Computed values

With scalar-relativistic r2SCAN, we obtain for an isolated pair of neutral Fe and Sb atoms (lowest electronic state found, the interaction energy over the bare nuclei's repulsion) (remark: not checked against measurements) a screening function (0.7 Å apart) of 0.0232, a screening function (0.8 Å apart) of 0.0163, a screening function (0.9 Å apart) of 0.0118, a screening function (1 Å apart) of 0.00843, a screening function (1.1 Å apart) of 0.00592 and a screening function (1.2 Å apart) of 0.00414.